DFT results

rhombohedral TiV3C3 (R3m, no. 160), +3% biaxial strain in the (0001) plane / r²SCAN / out-of-plane strain normal to (0001) -2.342 %
Sn5Se6 (R-3m), +2% biaxial strain in the (0001) plane / r2SCAN+rVV10 / out-of-plane strain normal to (0001) -2.502 %
trigonal TaMoFe4 (P-3m1, no. 164), +1.2% biaxial strain in the (0001) plane / GGA-PBEsol (remark: doubtful) / out-of-plane strain normal to (0001) -0.796 %
InGa2Al3N6 (P3m1), -2.25% biaxial strain in the (0001) plane / GGA-PBEsol / out-of-plane strain normal to (0001) 1.214 %
hexagonal Sc5Ge3 (P6_3/mcm, no. 193), +1.5% biaxial strain in the (0001) plane / r²SCAN / out-of-plane strain normal to (0001) -0.674 %
rhombohedral Zn2V3MnO8 (R-3m, no. 166), -1.5% biaxial strain in the (0001) plane / GGA-PBEsol / out-of-plane strain normal to (0001) 1.231 %
rhombohedral BiSb3S3 (R-3m, no. 166), -2% biaxial strain in the (0001) plane / r2SCAN+D3(BJ) / out-of-plane strain normal to (0001) 3.483 %
Ce2O2S (P-3m1), +1% biaxial strain in the (0001) plane / GGA-PBEsol / out-of-plane strain normal to (0001) -0.763 %